Si on C's site near the interface of nitrided SiO2 on the polar faces of 4H-SiC, 6.4 Å into the 4H-SiC from interface 1, the Si face, (0001), of 4H-SiC against nitrided SiO2, at a site bonded to 4 Si | HSE06 (remark: one site in one model) | total spin magnetic moment (q = +1): 1 μB | shortest bond length of the Si atom, to Si, charge state +1: 2.156 Å | IAO partial charge on Si (charge state +1): -0.12 e | peak single-atom spin from Hirshfeld population analysis, on Si, in the +1 charge state: 0.22 μB
vitreous Si4O5N2, reaction Si-N + H2 → Si-H + H-N of one molecule with one Si-N bond, bond with min. ETS among those tested | r2SCAN on r2SCAN+rVV10 geometries (remark: barely checked against measurements; a learned potential made the glass; probably about 0.2 eV too low, to judge by coupled cluster on molecules) | barrier height from the molecule's lowest-energy configuration adjacent to the bond: 0.89 eV
α-cristobalite SiO2(101) with 4.9 single silanols per nm², band of the symmetric N-C stretch of CH3 bonded to N (3 modes per cell) at the reacting site after the step Ge-O-H* + Hf(NMe2)4 → Ge-O-Hf(NMe2)3* + HNMe2 (earlier: GeCl4 binds at O-H and loses Cl as HCl, then H2O replaces the grafted group's Cl with OH, releasing HCl (three times)), 1.6 nm² cell | PBEsol (remark: not checked against measurements; the product may have lower forms) | IIR per cell (E ⊥ surface): 110 km/mol
ZnInGaO4 (space group R3m), Mg on the Ga site (Mg_Ga), modeled as ordered, q = -1 defects at 1E20/cm³, no phonon scattering by electrons or holes | r2SCAN + T-matrix and Boltzmann transport (remark: this method missed its lab check on dopants that give free carriers; the defect's scattering is probably a little low; the real, disordered material conducts heat much less well) | mean phonon-defect scattering rate at 1.5 THz (force-constant perturbation only): 0.25 ns⁻¹ | mean phonon-defect scattering rate at 2 THz (force-constant perturbation only): 0.84 ns⁻¹
CHOH adsorbed on Ir(211) precovered with 1.6 hfac per nm², 1.82 nm² cell, hfac: hexafluoroacetylacetonate | rev-vdW-DF2 | shortest C-Ir distance (adsorbate C, surface Ir): 2.09 Å | intramolecular C–H bond length of the adsorbed species: 1.10 Å | intramolecular C–O bond length of the adsorbed species: 1.35 Å | intramolecular O–H bond length of the adsorbed species: 0.98 Å
superlattice of alternating (111) layers of rock-salt SrO and BaO, stress-free R-3m phase, 2/2 cation-plane repeat, referred to the pseudocubic cell with a ≤ b ≤ c | LDA (remark: the same calculation in r2SCAN+rVV10 missed its lab check) | frequency of the a-polarised soft phonon: 61 cm^-1 | polar soft-mode frequency ωSM along b: 61 cm^-1 | soft phonon frequency for polarization along c: 61 cm^-1 | soft-mode fraction of the ionic dielectric constant along a: 0.10 | Δε_soft/ε_ion along b: 0.10 | soft-mode share of the c-axis lattice permittivity: 0.10
wurtzite GaN (space group P63mc), B on Ga's site next to Zn on Ga's site, in its lowest form at each charge | HSE06 (remark: not checked against measurements) | algebraically smallest eigenvalue of Pij, the elastic dipole tensor, in the -1 charge state with EF at the valence-band edge (positive if the crystal expands): -16.2 eV | middle of the three eigenvalues of the elastic dipole P, charge state q = -1, Fermi level pinned at the VBM, P > 0 for expansion: -14.1 eV | highest principal component of the elastic dipole tensor, P_max (charge state -1, Fermi level at the valence band maximum, positive for expansion of the host): -12.9 eV
adlayer of CH3C on the Al-terminated (10-11) surface of Ni2Al3, simulation cell of 1.21 nm² in the surface plane | optB88-vdW//rev-vdW-DF2 (remark: not checked against measurements; the surface itself rearranges; a forced packing, past saturation) | mean reaction energy per adsorbate for forming the adlayer from CH4(g) and H2(g), at 9.9 nm⁻²: 2.23 eV
o-HfO2 (space group Pca21), N-N pair (N_O–N_O), net charge +4, oxygen site of coordination number 4, defect symmetry C1 | r2SCAN | N–N bond length at the defect: 1.121 Å | net μ_spin: 0 μB
corundum (Al2O3), Y-Y pair (Y_Al–Y_Al), charge -1, spin 1/2, about C1 symmetry, nucleus: Al with 6 O at 1.81 to 1.99 Å, 4.73 Å from the atom with the most spin | DD-PBE0 on HSE06 geometries | ²⁷Al nuclear quadrupole coupling constant (NQCC): -5.10 MHz | Voronoi spin population of the atom: 0.008 electrons
a-InGaO (In:Ga = 1:1), O atom (bonded to 3 Ga; 2.24 Å from the defect) at interstitial H (charge -1; as a hydroxyl; nearest metals Ga at 2.3 Å, Ga at 2.6 Å, In at 2.6 Å, In at 2.9 Å and Ga at 3.1 Å) | r2SCAN (remark: such values missed their lab check; a learned potential made the glass; metals trap two of the electrons, and in HSE06 such forms are almost never as stable as charge +1; includes a lasting rearrangement of the glass) | electric quadrupole coupling constant C_Q of the O-17 nucleus: 6.29 MHz | quadrupolar asymmetry parameter ηQ: 0.18
Si, interstitial Ru atom (Ru_i), charge state 0, 2 unpaired spins, defect concentration 1e20 cm⁻³ | r2SCAN + T-matrix and Boltzmann transport (remark: this method missed its lab check; leaves out scattering by the defect's spin or reorientation) | drop in κ_lat at room temperature: 59 % | excess thermal resistivity at room temperature: 8.6 m K/kW
the reaction Pt(CH2CHCH2)2* → Pt(CH2CHCH2)(CH2CHCH)* + H* on Si-terminated PtSi(011) (axes b < a < c) precovered with 3.8 CH2CHCH2 per nm², 1.58 nm² cell | rev-vdW-DF2 (remark: this method missed its lab check on clean surfaces' barriers; the layer rearranges into a higher form than its reference, and a lower one may exist) | activation barrier relative to the adsorbed reactant: 1.72 eV | TS energy shift, covered minus clean surface, gas-referenced: 2.27 eV
Al8SbAs7 (space group F-43m), P on the Al site (P_Al), ordered alloy, 16e Wyckoff site, mixed As3Sb1 coordination shell, average bond length 2.49 Å | G0W0 from r2SCAN + r2SCAN relaxation energies (remark: not converged with the cell's size; not checked against measurements) | ε(2+/+) − Ev: 0.79 eV | ε(+/0) − Ev: 1.16 eV
normal spinel MgAl2O4, Pd on the Al site (Pd_Al) | r2SCAN with HSE06 band edges (remark: less sure for a partly filled d or f shell; the host's gap may be too narrow) | ε(+/0) − Ev: 3.20 eV | Ec − ε(+/0): 3.98 eV | ε(0/-) − Ev: 3.97 eV | Ec − ε(0/-): 3.21 eV | ε(-/2-) − Ev: 5.79 eV | Ec − ε(-/2-): 1.39 eV
MgZnO2 (space group Pmc21), Ba on the Zn site (Ba_Zn), alloy with ordered site occupancies | r2SCAN with HSE06 band edges + a polaron self-interaction correction | E_ZPL (electron capture, initial charge +1): 3.23 eV | Franck–Condon shift for electron capture at charge +1: 0.81 eV | mean phonon energy Eph for capture of an electron by the +1 charge state: 52 meV | lower bound on the HR factor for electron capture at charge +1: 15.5 | classical energy barrier to non-radiative electron capture by the defect in charge state +1: 1.83 eV | spectral width of the emission at room temperature (e⁻ capture, initial q = +1): 0.55 eV
single tungsten adatom on Al(111) whose surface layer is a quarter Si | r2SCAN+rVV10 (remark: this method missed its lab check on metal adatoms; the adatom is metastable, as it's lower once it enters or rearranges the surface; the added element's arrangement is assumed) | Ead, free-atom reference (negative for exothermic adsorption): -4.984 eV
AlN, Os on the Al site (Os_Al), charge -2, spin 3/2, about C3v symmetry, nucleus: Al with 4 N at 1.83 to 1.91 Å, 3.36 Å from the atom with the most spin, mean of 3 alike | HSE06 (remark: the isotropic part lacks core polarization) | ²⁷Al principal hyperfine constant Aii (smallest in magnitude): 4.31 MHz | aluminum-27 A-tensor principal value ranked second by magnitude: 5.06 MHz | largest-magnitude principal value of the ²⁷Al hyperfine tensor: 6.09 MHz
HfO2, tetragonal, S.G. P42/nmc, cation sites 12.5% Al and 6.25% W, σ = 0, single SQS configuration, Hf26Al4W2O64 | r2SCAN+rVV10 (remark: not checked against measurements; the tetragonal cell is distorted, and is tetragonal only on average) | pseudocubic lattice parameter, shortest axis: 5.004 Å | length of the middle pseudocubic axis: 5.025 Å | longest edge of the pseudocubic cell: 5.196 Å
8-formula-unit BaTiO3 perovskite supercell with 1 Na substituted for Ba and 1 Ta for Ti, one SQS model, zero stress, Cm phase, pseudocubic setting a ≤ b ≤ c, monodomain state at 0 K, mechanically clamped | r2SCAN+rVV10 with PBEsol's Born charges and ε∞ (remark: this method missed its lab check; the cell is polar, so this may be a frozen ferroelectric's response; its force constants are noisier than usual) | lowest principal value of the static dielectric constant κ: 37.0 | middle principal value of the diagonalised static permittivity tensor: 62.1 | maximum static dielectric eigenvalue ε_max: 64.2
an O vacancy near the interface of HfO2 on GaAs(110), 5.4 Å into the amorphous HfO2 from interface 1, the upper (110) face of GaAs against HfO2, at a site bonded to 3 Hf | r2SCAN (remark: one site in one model; a metastable level in HSE06; the glass itself may hold the carrier; not converged with the cell's size; a lower structure may be missing; the same calculation in HSE06 missed its lab check) | defect transition level (+2/+1) above EV of GaAs: 0.85 eV
reaction TaF5* → TaF4* + F* on Al-terminated Al3Ta(110) precovered with 3.6 CH3CH(CH2)CH3 per nm², simulation cell of 1.4 nm² in the surface plane | r2SCAN+rVV10//rev-vdW-DF2 (remark: the same calculation in rev-vdW-DF2 missed its lab check on clean surfaces' barriers; the layer rearranges into a higher form than its reference, and a lower one may exist) | TS energy shift, covered minus clean surface, gas-referenced: 0.88 eV
reaction of Rh(OH)2Cl with H2O to form Rh(OH)3 and HCl in the gas phase | ωB97M-V//ωB97X-D3(BJ) (remark: this method missed its lab check on activation energies; the saddle lies below the separated products) | enthalpy barrier at 298 K with respect to the free reactants on the singlet potential energy surface: 48.5 kJ/mol
gas-phase adduct of Ru(OH)Cl3 with H2O preceding protonolysis to Ru(OH)2Cl2 and HCl, singlet state | ωB97X-D3(BJ) | distance between the H and Cl atoms that become bonded in the reaction: 2.67 Å | Mayer bond order for the hydrogen–chlorine bond established in the course of the reaction: 0.03
the reaction Ru(C2H5)(Cp)* → Ru(C2H5)* + (Cp)* on Ru(10-11) | harmonic transition-state theory on optB88-vdW//rev-vdW-DF2 (remark: the same calculation in rev-vdW-DF2 missed its lab check on barriers; an adsorbate's ring lies on the surface, and has nearly left its metal; the barrier may be too low, as DFT didn't follow the whole path) | log10 of the forward rate constant in s⁻¹ at 200 °C: 11.1 | log10 of the forward rate constant in s⁻¹ at 300 °C: 11.4 | log10 of the forward rate constant in s⁻¹ at 400 °C: 11.6
TiSi2 (space group Cmcm), Zr on the Si site (Zr_Si), most stable of the symmetry-inequivalent sites | r2SCAN (remark: not checked against measurements) | heat of solution of zirconium (references: bulk Zr and bulk Si): 0.98 eV
reaction AlH(CH3)2* → Al(CH3)2* + H* on Al-terminated γ-TiAl(110) precovered with 7.3 Br per nm², simulation cell of 1.37 nm² in the surface plane | r2SCAN+rVV10//rev-vdW-DF2 (remark: the same calculation in rev-vdW-DF2 missed its lab check on clean surfaces' barriers; the layer has a lower arrangement that the search missed; the barrier may be too high, as the path starts above the reactants' lowest state; the saddle has no imaginary mode on a rigid slab; the surface itself rearranges; may include a further rebuilding of the surface; the slab's lower magnetic state isn't used; it binds differently on the clean surface) | TS energy shift, covered minus clean surface, gas-referenced: 1.04 eV
substitutional defect In_Se in an unsupported 1T-PtSe2 sheet one monolayer thick | HSE06 (remark: such values missed their lab check) | ε(+/0) − Ev: 0.48 eV | Ec − ε(+/0): 1.50 eV | (+1/0) transition level referenced to vacuum: -5.65 eV | ε(0/-) − Ev: 1.27 eV | Ec − ε(0/-): 0.71 eV | (0/-1) transition level referenced to vacuum: -4.86 eV
CdTe, Ge on the Cd site (Ge_Cd) | HSE06 | spectral width of the emission at room temperature (e⁻ capture, initial q = +1): 0.30 eV
gaseous InBr3(py), name: tribromo(pyridine)indium | G0W0@ωB97X-D3(BJ)//ωB97X-D3(BJ) (remark: not checked against measurements) | electron binding energy of occupied level 14, numbered downward from the highest with degenerate levels taken together: 21.9 eV | electron binding energy of occupied level 15, numbered downward from the highest with degenerate levels taken together: 22.9 eV | electron binding energy of occupied level 16, numbered downward from the highest with degenerate levels taken together: 23.4 eV | electron binding energy of occupied level 17, numbered downward from the highest with degenerate levels taken together: 24.9 eV | electron binding energy of occupied level 18, numbered downward from the highest with degenerate levels taken together: 25.1 eV | electron binding energy of occupied level 19, numbered downward from the highest with degenerate levels taken together: 25.6 eV
anatase (TiO2), H-Mg pair (H_i–Mg_Ti), charge 0, spin 1/2, about Cs symmetry, nucleus: O with 3 Ti at 1.91 to 2.00 Å, 2.7 Å from the atom with the most spin, mean of 2 alike | r2SCAN on HSE06 geometries (remark: this charge is never the stable one; in a test radical the isotropic part was over 25% off the all-electron value) | a_iso(¹⁷O): -11.8 MHz | anisotropic part b of the ¹⁷O hyperfine interaction (A∥ = a_iso + 2b): -7.98 MHz
bixbyite In2O3 (space group Ia-3), Mo on In's site next to Zn on In's site, charge +2, on the In site with 6 O at 2.13 to 2.23 Å | r2SCAN (remark: such values missed their lab check, which had only other elements) | In 3d binding energy shift relative to defect-free bulk in the initial-state approximation (single atom 2.9 Å from the defect centre): 0.85 eV | In 3d binding energy shift relative to defect-free bulk in the initial-state approximation (single atom 3.3 Å from the defect centre): 0.80 eV | In 3d binding energy shift relative to defect-free bulk in the initial-state approximation (single atom 3.8 Å from the defect centre): 0.50 eV | In 3d binding energy shift relative to defect-free bulk in the initial-state approximation (single atom 4.3 Å from the defect centre): 0.41 eV | In 3d binding energy shift relative to defect-free bulk in the initial-state approximation (single atom 4.9 Å from the defect centre): 0.83 eV